We ran GGA-PBEsol on HfZr<sub>2</sub>Ru<sub>3</sub> intermetallic (P4/mmm) (remark: without LO-TO splitting) and found that its top zone-centre optical mode is 260 cm^-1.
We ran HSE06 hybrid DFT on ordered Cs<sub>0.5</sub>Rb<sub>0.5</sub>MgBi (P4mm) and found that its cell volume per atom is 38 Å^3/atom.
We ran vdW-DF3-opt2 on ordered HgBe<sub>2</sub>S<sub>1.5</sub>Se<sub>1.5</sub> (P3m1) and found that its formation energy is -0.6 eV/atom.
When the calcium nitride Ca<sub>3</sub>N<sub>2</sub> (P-3m1) (+2.4% biaxial strain in the (10-10) plane, other dimensions held) is calculated with GGA-PBEsol (remark: without LO-TO splitting), the top zone-centre optical mode is 397 cm^-1.
We ran LDA (VWN) on Ag<sub>3</sub>CuAl<sub>4</sub> intermetallic (P4/mmm) (on the lattice of Ru3CuAl4) and found that its density of states N(E) averaged over approximately E<sub>F</sub> ± 0.2 eV is 0.312 states/eV per atom.
When MnNi2Pt9 (P-3m1) is calculated with HSE06 hybrid DFT, the density of states N(E) averaged over approximately E<sub>F</sub> ± 0.4 eV is 0.546 states/eV per atom, the degree of spin polarisation around E<sub>F</sub> is 1.25 % and the largest on-site spin moment is 4.353 μ_B.
We ran PET-OMAD-S (machine-learned potential) on NbMoSiGe (Pmm2) (remark: without LO-TO splitting) and found that its top zone-centre optical mode is 408 cm^-1.
When LuZrTi<sub>4</sub>Co<sub>6</sub> intermetallic (I4/mmm) is calculated with rMS-RPBEl (remark: doubtful: it includes the strain energy of another functional's geometry), the formation energy is -0.4 eV/atom.
We ran r²SCAN+rVV10+SOC on HfCu intermetallic (Cmme) and found that its density of states N(E) averaged over approximately E<sub>F</sub> ± 0.4 eV is 0.511 states/eV per atom.
We ran PET-OMat-S+D3(BJ) (machine-learned potential) on K<sub>2</sub>PbSeTe (P2<sub>1</sub>/m) and found that its cell volume per atom is 40 Å^3/atom.
When the hafnium tantalum nitride HfTaN<sub>2</sub> (P6<sub>3</sub>/mmc) is calculated with optPBE-vdW (remark: doubtful), the density of states N(E) averaged over approximately E<sub>F</sub> ± 0.2 eV is 0.466 states/eV per atom.
Experimentally, unstrained ZnTiO3 (R-3) has a band gap of 3.1 eV. We ran r²SCAN+D3(BJ)-ATM on ilmenite-type ZnTiO<sub>3</sub> (+2.4% biaxial strain in the (0001) plane) and found that its calculated band gap E<sub>g</sub> is 3.4 eV.
When Zr<sub>3</sub>NbAg<sub>2</sub> intermetallic (P4/mmm) is calculated with r2SCAN meta-GGA, the cell volume per atom is 20 Å^3/atom.
When YMnIrGe2 (F222) is calculated with HSE06 hybrid DFT, the cell volume per atom is 18 Å^3/atom.
We ran TASK on the yttrium indium nitride YInN<sub>2</sub> (Pmn2<sub>1</sub>) and found that its electron band mass is 0.32 m_e.
When Hf3Al2B4 (R32) (+0.8% uniaxial strain along [1-100]) is calculated with r2SCAN meta-GGA (remark: without LO-TO splitting), the top zone-centre optical mode is 738 cm^-1.